DFT results

formula & space group & functional & result \\
\hline
AgMnTe3 & R-3 & r2SCAN+rVV10 & mean Bader atomic volume of silver 20.6 Å^3; mean Bader atomic volume of manganese 12.3 Å^3; mean Bader atomic volume of tellurium 32.8 Å^3 \\
LaAl$_3$Ge$_3$ & R$\bar{3}$, no. 148 & r2SCAN & mean Bader atomic volume of lanthanum 23.2 Å^3; mean Bader atomic volume of aluminum 9.6 Å^3; mean Bader atomic volume of germanium 37.5 Å^3 \\
Ba2Sr6Ca & C2/m & r2SCAN & mean Bader atomic volume of barium 54.3 Å^3; mean Bader atomic volume of strontium 52.9 Å^3; mean Bader atomic volume of calcium 82.1 Å^3 \\
Ca$_3$TeSe$_2$ & Immm, no. 71 & r2SCAN+rVV10 & mean Bader atomic volume of calcium 14.1 Å^3; mean Bader atomic volume of tellurium 45.9 Å^3; mean Bader atomic volume of selenium 39.4 Å^3 \\
LaAgZnGe$_2$ & I$\bar{4}$m2, no. 119 & r2SCAN & mean Bader atomic volume of lanthanum 23.0 Å^3; mean Bader atomic volume of silver 20.1 Å^3; mean Bader atomic volume of zinc 15.7 Å^3; mean Bader atomic volume of germanium 21.6 Å^3 \\
Sr$_3$Ce$_2$ThN$_6$ & C2/m, no. 12 & r2SCAN & mean Bader atomic volume of strontium 17.8 Å^3; mean Bader atomic volume of cerium 17.2 Å^3; mean Bader atomic volume of thorium 19.3 Å^3; mean Bader atomic volume of nitrogen 17.2 Å^3 \\
Ta$_6$Nb$_3$Mo & P2$_1$/m, no. 11 & r2SCAN & mean Bader atomic volume of tantalum 18.0 Å^3; mean Bader atomic volume of niobium 17.1 Å^3; mean Bader atomic volume of molybdenum 18.5 Å^3 \\
PaFeH$_6$ & R$\bar{3}$m, no. 166 & r2SCAN & mean Bader atomic volume of protactinium 18.3 Å^3; mean Bader atomic volume of iron 10.2 Å^3; mean Bader atomic volume of hydrogen 5.0 Å^3 \\